Computed values

Within r2SCAN+rVV10, layered hexagonal (held flat) BeO with Mg on 50% of the cation sites (stress-free, one quasi-random Be24Mg24O48 cell) is found to have an average effective coordination number of Be of 3.1, an average bond length lav of Be of 1.619 Å, an average effective coordination number of Mg of 4.5, an average bond length lav of Mg of 1.984 Å, an average effective coordination number of O of 2.6 and an average bond length lav of O of 1.703 Å.
Within r2SCAN+rVV10, antipolar orthorhombic Pbca Hf0.5Zr0.5O2 with a beryllium cation fraction of 3.12% and a compensating oxygen-vacancy concentration of 1.56% of O sites (-2% biaxial strain relative to the polar phase's (001) plane, lowest-energy orientation for this phase, one Zr16Hf15BeO63 SQS cell) is found to have an average effective coordination number of Be of 3.0, an average bond length lav of Be of 1.573 Å, an average effective coordination number of Hf of 6.7, an average bond length lav of Hf of 2.128 Å, an average effective coordination number of Zr of 6.7 and an average bond length lav of Zr of 2.146 Å.
Within r2SCAN+rVV10, antipolar orthorhombic (Pbca) HfO2 with Be on 3.12% of the cation sites and compensating vacancies on 1.56% of the O sites (clamped to the polar phase's (111) plane at -2% biaxial strain, in its own lowest orientation, one quasi-random Hf31BeO63 cell) is found to have an average effective coordination number of Be of 3.0, an average bond length lav of Be of 1.573 Å, an average effective coordination number of Hf of 6.7, an average bond length lav of Hf of 2.116 Å, an average effective coordination number of O of 3.3 and an average bond length lav of O of 2.090 Å.